Calculated properties

[TASK] Rh₄Co₂Al₃Pt₃ (Cmmm, #65), superlattice period 1 + 1: average DOS within approximately ±0.4 eV of the Fermi level = 0.800 states/eV per atom, spin polarization around the Fermi energy = -44.99 %, largest atomic spin magnetic moment = 1.970 μ_B
[GGA-PBEsol] Sr₂Pt₄SnGeSi₂ (P2₁/m, #11), superlattice period 2 + 2 (remark: doubtful: the cells may differ in a second way, such as a distortion that only some of them made, so their differences needn't come from the stated change): average DOS within approximately ±0.4 eV of the Fermi level = 0.432 states/eV per atom
[LDA] ordered Hf₀.₅Ti₀.₅Br₃ (P3̄1m, #162): average DOS within approximately ±0.4 eV of the Fermi level = 0.525 states/eV per atom
[r²SCAN] Ba2Pt2InSnGe4 (P4mm), 2 + 2 superlattice: average DOS within approximately ±0.4 eV of the Fermi level = 0.345 states/eV per atom
[r²SCAN] WRh₂Ni (I4/mmm, #139): average DOS within approximately ±0.4 eV of the Fermi level = 0.886 states/eV per atom
[r²SCAN] NaLiTi₂S₄ (P2/m, #10), superlattice period 1 + 1: average DOS within approximately ±0.4 eV of the Fermi level = 0.537 states/eV per atom
[v2-sregTM] A15 Mo₃Pt: average DOS within approximately ±0.4 eV of the Fermi level = 0.970 states/eV per atom
[GGA-PBEsol] W₂Pt₂AlCu (P2₁/m, #11), superlattice period 2 + 2: average DOS within approximately ±0.4 eV of the Fermi level = 0.535 states/eV per atom
[r²SCAN] Hf₄IrNi₂Zn (R3̄m, #166): average DOS within approximately ±0.4 eV of the Fermi level = 0.599 states/eV per atom
[MS-PBEl] Ru₃P₂ (P3̄m1, #164): average DOS within approximately ±0.4 eV of the Fermi level = 0.562 states/eV per atom
[LDA] Zr₄FeCo (I422, #97): average DOS within approximately ±0.4 eV of the Fermi level = 1.083 states/eV per atom
[LAK] Ca₂LuGeN (P4/mmm, #123): average DOS within approximately ±0.4 eV of the Fermi level = 0.057 states/eV per atom